We ran PBE on an ultrathin sheet of NbOS (biaxial in-plane strain ε = -1.2%) (remark: doubtful) and found that its vacuum work function is 5.94 eV.

We ran PBEsol on an ultrathin sheet of HfSnS<sub>2</sub>Se<sub>2</sub> (remark: doubtful) and found that its vacuum work function is 5.92 eV.

When an ultrathin sheet of TiSnSe<sub>4</sub> (titanium tin selenide) (biaxial in-plane strain ε = -1%) is calculated with PBE, the vacuum work function is 5.84 eV.

When an ultrathin sheet of HfVTe<sub>4</sub> (hafnium vanadium telluride) is calculated with LDA, the vacuum work function is 5.07 eV.

When a sheet of SnZrS2Te2 (+0.75% biaxial strain in its plane) is calculated with WC (remark: doubtful), the vacuum work function is 5.05 eV.

When an ultrathin sheet of CuSnO<sub>2</sub> (copper tin oxide) (+2% uniaxial strain along the shortest lattice vector, other dimensions fixed) is calculated with PBE+D3(BJ)+U, the vacuum work function is 5.33 eV.

We ran PBEsol on an ultrathin sheet of carbon (biaxial in-plane strain ε = +3.2%) (remark: doubtful) and found that its vacuum work function is 4.57 eV.

We ran PBEsol on an ultrathin sheet of Mn<sub>2</sub>VSbTe<sub>5</sub> (biaxial in-plane strain ε = +3%) (remark: doubtful) and found that its vacuum work function is 4.93 eV.

We ran PBE on a sheet of Ge1 Sc4 Sn1 Te8 (remark: doubtful) and found that its vacuum work function is 5.12 eV.

We ran AM05 on an ultrathin sheet of ordered PdSe<sub>0.5</sub>Te<sub>0.5</sub> (remark: doubtful) and found that its vacuum work function is 4.89 eV.

We ran PBE on an ultrathin sheet of SnTeSe and found that its vacuum work function is 5.11 eV.

We ran SCAN on an ultrathin sheet of indium sesquitelluride (biaxial in-plane strain ε = -2%) and found that its vacuum work function is 5.32 eV.

We ran PBE on an ultrathin sheet of TiMo<sub>2</sub>Se<sub>6</sub> (titanium molybdenum selenide) (keeping the TiMo<sub>2</sub>S<sub>6</sub> lattice) and found that its vacuum work function is 4.95 eV.

When an ultrathin sheet of MnPTe<sub>3</sub> is calculated with PBEsol, the vacuum work function is 4.31 eV.

We ran LDA on an ultrathin sheet of niobium(IV) sulfide and found that its vacuum work function is 6.32 eV.

We ran PBEsol on an ultrathin sheet of CoMoS<sub>2</sub>Se<sub>2</sub> (ΔL/L<sub>0</sub> = +3% along the in-plane direction orthogonal to a shortest lattice vector, other dimensions clamped) and found that its vacuum work function is 4.97 eV.